Computed values

InGe$_2$Sb [I-42d, no. 122] by SCAN+rVV10 → density of states within about 0.2 eV of the Fermi level 0.043 states/eV per atom
Ba$_2$Pd [I4/mmm, no. 139], in the unit cell of Sr$_2$Pd by LAK → density of states within about 0.2 eV of the Fermi level 0.760 states/eV per atom, mean Fermi velocity 3.101 10⁵ m/s
BaIr2BP [I4mm] by WC → density of states within about 0.2 eV of the Fermi level 0.250 states/eV per atom
RuB [P6$_3$/mmc, no. 194] by r²SCAN → density of states within about 0.2 eV of the Fermi level 0.741 states/eV per atom, mean Fermi velocity 4.014 10⁵ m/s, Drude plasma energy (mean over directions) 6.321 eV, Drude plasma energy (in the basal plane) 5.430 eV, Drude plasma energy (along c) 7.802 eV, resistivity times mean free path, ρλ (mean over directions) 6.132 10⁻¹⁶ Ω m²